{"formula": "Mg1 Pt1 Zr1", "sg": "F-43m, #216", "case": "wavelength: 633, thickness: 10", "xc": "PBEsol, from the optical spectrum", "conduction-electron plasma energy [eV]": 3.53}
{"formula": "Ti2Pd3Pt3", "sg": "P63/mmc", "xc": "r2SCAN, from the Fermi surface", "average plasma frequency [eV]": 1.55}
{"formula": "RbTl3Br4", "sg": "Im-3m", "xc": "r2SCAN+rVV10", "atomic volume [Å^3/atom]": 31}
{"formula": "NaBaCoH6", "sg": "F-43m", "xc": "DFT (r2SCAN)", "ρ [g/cm^3]": 3.45, "energy relative to competing phases [meV atom⁻¹]": -26, "cohesive energy per atom [eV atom⁻¹]": 2.88}
{"formula": "CsCd5Tl4", "sg": "P6mm", "xc": "DFT (LDA)", "ρ [g/cm^3]": 8.80, "density of states at the Fermi energy [per eV per atom]": 0.46}
{"formula": "N3 Ta2", "sg": "P-4m2, #115", "case": "wavelength: 633, thickness: 10", "xc": "PBEsol, from the optical spectrum", "conduction-electron plasma energy [eV]": 4.00}
{"formula": "LiOH", "sg": "P4/nmm", "xc": "r2SCAN+rVV10", "computed difference between the minimum direct gap and the fundamental band gap of the freestanding monolayer [eV]": 0.00, "depth of the highest occupied state below the vacuum level in an isolated layer [eV]": 5.44, "vacuum level difference across the freestanding monolayer [eV]": 0.00, "computed band gap increase from bulk to freestanding monolayer [eV]": -0.20, "total magnetic moment per area of an isolated single layer [μB per nm²]": 0}
{"formula": "Hg3As2O2F8", "sg": "P-1", "xc": "r2SCAN+rVV10 with independent particles and HSE06's gap, at long wavelengths", "independent-particle birefringence Δn in the long-wavelength limit": 3.028, "independent-particle refractive index in the long-wavelength limit": 3.15}